Computed values

## ZnIn<sub>2</sub>TiO<sub>6</sub> [R3, no. 146], -4.5% uniaxial strain along [0001], other dimensions held
SCAN+rVV10 results
energy relative to the unstrained cell: 17.21 meV/atom
uniaxial stress, positive in tension: -10.52 GPa

## InAlN<sub>2</sub> [P3m1, no. 156], +1% biaxial strain in the (11-20) plane
r2SCAN results
energy relative to the unstrained cell: 2.595 meV/atom
mean in-plane stress, positive in tension: 3.325 GPa

## LiScC [F-43m, no. 216], +2% uniaxial strain along [111]
LDA results
energy relative to the unstrained cell: 1.874 meV/atom
uniaxial stress, positive in tension: 2.575 GPa

## CdZn4Te5 [P3m1], +2% biaxial strain in the (0001) plane, other dimensions held
r2SCAN+rVV10 results
energy relative to the unstrained cell: 8.090 meV/atom
mean in-plane stress, positive in tension: 2.108 GPa